Calculated properties

Task: estimate the ωB97X-D3(BJ) result for gaseous Sc(Me-amd)2(CH3O) (Me-amd: N,N'-dimethylacetamidinate).
Answer: net dipole moment 2.51 D

Task: estimate the optB88-vdW on rev-vdW-DF2 geometries result for an ordered monolayer of the aminosilane C10H17NSi (O-H* + R-SiMe2(NMe2) → O-SiMe2R* + HNMe2, R = phenyl) on hydroxylated rutile SnO2(110), with 4.7 terminal OH and 4.7 bridging OH per nm² (2.33 × 10¹⁴ molecules/cm², 1 per cell) (remark: not checked against measurements; sensitive to the slab's thickness).
Answer: average reaction energy per adsorbate (uncoated surface and gas as reference, negative = favourable) -1.13 eV